First-principles data

| Formula | Space group | System | Theory | Remark | Result |
|---|---|---|---|---|---|
| m-ZrO₂ | - | Si incorporated on the Zr sublattice paired with C incorporated on the O sublattice, charge +3, at a 3-fold site of O, C1 symmetry, local vibrational mode: the 2nd highest of 3, mainly a stretch of O-C | DFT-r2SCAN | its lab check passed, but had no case like this | isotope shift of the harmonic wavenumber (¹³C in place of ¹²C at the defect's C) -28.3 cm-1; isotope shift of the harmonic wavenumber (³⁰Si in place of ²⁸Si at the defect's Si) -0.8 cm-1; isotope shift of the harmonic wavenumber (¹⁸O in place of ¹⁶O at an O 1.38 Å from the defect's C) -14.5 cm-1 |
| beta-Ga₂O₃ | C2/m, #12 | Fe incorporated on the Ga sublattice paired with Ca incorporated on the Ga sublattice, energetically preferred configuration in each charge state | DD-r2SCAN | the supercell may bias an open shell's anisotropy; not checked against measurements | slope of the formation energy with tensile biaxial strain in the (001) plane (charge 0) -238 meV/%; slope of the formation energy with tensile strain under uniaxial stress along [100] (charge 0) -79 meV/% |
| CFO(a) → CO(a) + F(a) on the Pt(111) facet | - | - | optB88-vdW//rev-vdW-DF2 | the same calculation in rev-vdW-DF2 missed its lab check | activation barrier from the adsorbed reactant 0.28 eV |
| HfB₂ | P6/mmm, #191 | AlB₂ structure, under uniaxial tensile stress along [21̄1̄0] | DFT-r2SCAN | past the first instability in r2SCAN | transverse strain (along [0001], at 12.5% tensile strain) -3.0 %; transverse strain (along [0001], at 15% tensile strain) -3.3 %; transverse strain (along [0001], at 17.5% tensile strain) -3.7 %; transverse strain (along [0001], at 20% tensile strain) -4.0 %; transverse strain (along [0001], at 22.5% tensile strain) -4.2 %; transverse strain (along [0001], at 25% tensile strain) -4.5 % |
| bulk GaN (P63mc) in which indium occupies 6.25% of the gallium positions (impurity density 2.7×10²¹ cm⁻³) | - | non-SOC calculation, ordered array of neutral impurities, host at its undoped r2SCAN lattice constants | LAK on r2SCAN geometries | not checked against measurements | shift on doping of the lowest level into which the valence band edge splits -0.407 eV; spectral weight of the lowest level into which the valence band edge splits 8 %; shift on doping of the second-lowest level into which the valence band edge splits 0.073 eV; spectral weight of the second-lowest level into which the valence band edge splits 89 % |
| gaseous Nb(vinyl)F4 | - | name: tetrafluoro(vinyl)niobium | binary-encounter-Bethe (BEB) theory on G0W0 levels//ωB97X-D3(BJ) | not checked against measurements | total electron-impact ionization cross section at 12 eV 0.109 Å²; total electron-impact ionization cross section at 15 eV 0.705 Å²; total electron-impact ionization cross section at 20 eV 3.05 Å²; total electron-impact ionization cross section at 30 eV 7.27 Å²; total electron-impact ionization cross section at 50 eV 11.4 Å²; total electron-impact ionization cross section at 70 eV 12.9 Å² |
| non-polar orthorhombic (Pbcn) Hf0.5Zr0.5O2 with La on 6.25% of the cation sites and Cl on 3.12% of the anion sites | - | stress-free, one quasi-random Hf15Zr15La2O62Cl2 cell | r2SCAN+rVV10 | not checked against measurements | shortest edge of the pseudocubic cell 5.047 Å; middle edge of the pseudocubic cell 5.241 Å; longest edge of the pseudocubic cell 5.625 Å |
| Ga dangling bond (backed by three N) after Cl addition, near the interface of Si₃N₄ on the polar faces of Al₀.₂₅Ga₀.₇₅N | - | cation-polar (0001) Al₀.₂₅Ga₀.₇₅N/Si₃N₄ interface #1, site 0.6 Å into Al₀.₂₅Ga₀.₇₅N | HISS | one site in one model; the defect moves or rebonds away from this site; the site was built around H, so may be tight; a lower structure may be missing; the passivant also bonds to other atoms; not checked against measurements | binding energy (positive if bound) relative to a free Cl atom (Fermi level at the CBM of Al0.25Ga0.75N) 1.93 eV |